First-principles data

r2SCAN+rVV10 predicts that a surface Co atom (bonded to 9 Co, and to Si of the adsorbate; level with the adsorbate-free surface's top heavy atom; one of 2 alike) beside the adsorbed product of the step SiH2Cl* → SiH2* + Cl* (earlier: SiH2Cl2 dissociates at its bond to Cl) on bare Co(0001) slab (adsorbed at an areal density of 1.19/nm²) (remark: the product may have lower forms) has a lower end of the Co–Co bond-length range of 2.40 Å, a longest Co–Co bond length of 2.52 Å and a r(Co_surf–Si_ads) of 2.25 Å.